First-principles data

Q: What does r2SCAN+rVV10 give for a full inhibitor layer of isopropanol (bound by iPrOH + OH* → C3H7O* + H2O) on methylated amorphous SiO2 as a model for SiOCH, with 2.8 Si–CH3 nm⁻² and 1.4 OH nm⁻² (0.7 molecules per nm² in a 1.45 nm² surface cell) (remark: another form might fill its gaps; one patch of a glass that a learned potential made; the slab may have a lower form; this layer may not form)?
A: The vdW surface coverage fraction is 0.17, the largest gap diameter is 10.9 angstrom and the average layer height above the surface, taken at the molecules' uppermost atoms is 2.1 angstrom.